At the GGA-PBEsol level, the rhodium indium phosphide Rh2InP (space group Pmmn) shows a lowest q = 0 optical phonon frequency ν_opt (minus sign if imaginary) of 84.52 cm⁻¹.
At the MACE-MPA-0 (machine-learned potential) level, the Fe-Al compound FeAl5 (space group Pmma) shows a lowest q = 0 optical phonon frequency ν_opt (minus sign if imaginary) of 87.57 cm⁻¹.
According to GGA-PBEsol, the mercury zinc telluride HgZn4Te5 (space group I-4m2) has a lowest q = 0 optical phonon frequency ν_opt (minus sign if imaginary) of 24.77 cm⁻¹.
At the GGA-PBEsol level, the calcium magnesium sulfide Ca2MgS3 (space group P-3m1) shows a lowest q = 0 optical phonon frequency ν_opt (minus sign if imaginary) of 128.2 cm⁻¹.